We ran HSE06 hybrid DFT on a neutral Sn vacancy in CrSnO4 (space group I-4m2) (30-atom cell) and found that its mean density of states in a window of roughly ±0.4 eV centred on EF is 0.013 states/eV per atom, its net magnetic moment of the simulation cell (spin only) is 6 Bohr magnetons and its largest on-site spin moment is 2.034 Bohr magnetons.

When orthorhombic Bi₂InAu₃ (space group Cmcm, orthorhombic) is calculated with rSCAN, the mean density of states in a window of roughly ±0.4 eV centred on EF is 0.356 states/eV per atom.

We ran r2SCAN meta-GGA on a germanium substitutional on silicon (Ge_{Si}) (next to 6 Ni, 1 Ru and 6 Si) in rhombohedral Ni₃RuSi₄ (space group R3, rhombohedral) (1 in 16) and found that its mean density of states in a window of roughly ±0.4 eV centred on EF is 0.292 states/eV per atom.

We ran r2SCAN meta-GGA on a neutral aluminum monovacancy (V_{Al}) (next to 12 Ag) in monoclinic Al₃Ag₈ (space group C2/m, monoclinic) (33-atom cell) and found that its mean density of states in a window of roughly ±0.4 eV centred on EF is 0.274 states/eV per atom.